At the r2SCAN+rVV10 level, a (001)-oriented polar orthorhombic Hf0.5Zr0.5O2 film (space group Pca2_1) between two short-circuited RuAl(110) electrodes (4 cation planes thick, ordered alloy, CsCl-type RuAl strained to fit the film, abrupt single-domain model, polarization counted from cubic fluorite, at the interface that the polarization points toward) (remark: not checked against measurements; the film reconstructed here) shows a number of contacts per unit area between film O and electrode Al atoms of 5.0 per nm², a shortest O(film)–Al(electrode) distance of 1.83 angstrom, a ⟨d⟩ of O(film)–Al(electrode) contacts of 1.91 angstrom, a number of contacts per unit area between film O and electrode Ru atoms of 7.6 per nm², a shortest O(film)–Ru(electrode) distance of 2.17 angstrom and a ⟨d⟩ of O(film)–Ru(electrode) contacts of 2.33 angstrom.

At the r2SCAN+rVV10 level, a T-phase (P4mm) BaTiO3 (001) layer between two grounded Al (001) contacts (16 cation planes thick, ending in TiO2 below and BaO above, fcc Al strained to fit the film, abrupt single-domain model, polarized away from the top interface, at the interface that the polarization points away from) (remark: not checked against measurements; an electrode reconstructed) shows a number of contacts per unit area between film O and electrode Al atoms of 6.4 per nm², a shortest O(film)–Al(electrode) distance of 1.78 angstrom, a ⟨d⟩ of O(film)–Al(electrode) contacts of 1.78 angstrom, a number of contacts per unit area between film Ba and electrode Al atoms of 31.8 per nm², a shortest Ba(film)–Al(electrode) distance of 3.32 angstrom and a ⟨d⟩ of Ba(film)–Al(electrode) contacts of 3.56 angstrom.